First-principles data

| Crystal | Symmetry | Case | Theory | Remark | Result | lab value |
|---|---|---|---|---|---|---|
| ordered MgSn0.5Ge0.5O3 | R3 | In_Ge, 1/4 substitution | PBEsol | - | lattice constant a 5.177 Å; lattice constant c 13.97 Å; mean distance from the doped site to its 6 nearest neighbours 2.147 Å; change in volume per atom 2.701 % | - |
| Ge2SiN4 | P21/m | - | LDA | doubtful: it includes the strain energy of another functional's geometry | formation energy -0.8 eV per atom | - |
| Ge4Se3S | - | sheet | PBE | - | ionization energy 4.6 eV | - |
| sudburyite (PdSb) | - | Zn_Pd, 1/16 substitution | PBEsol | - | lattice constant a 4.116 Å; lattice constant c 5.522 Å; mean distance from the doped site to its 8 nearest neighbours 2.765 Å; change in volume per atom 0.412 % | - |
| CdGeP2 | R3m | - | PBEsol | - | lattice constant a 4.011 Å; lattice constant c 19.64 Å; density 4.497 g/cm³; mean distance to the nearest neighbour 2.362 Å; shortest distance between two atoms 2.254 Å | CdGeP2 (chalcopyrite, I-42d): density = 4.48 g/cm³ |
| L21 MnAu2Al(110) surface | - | thickness t = 8.9 Å | PBEsol | - | mean distance to the nearest neighbour 2.710 Å; distance between the film's outermost nuclei 6.798 Å; shortest distance between two atoms 2.690 Å | - |
| Bi2SeS2 | Pm | ultrathin sheet, 1 ML | PBEsol+D3(BJ) | doubtful | electron affinity 5.2 eV | - |
| 3R-MoSSe | R3m | sheet, 4 layers | LDA | doubtful | work function 5.8 eV | - |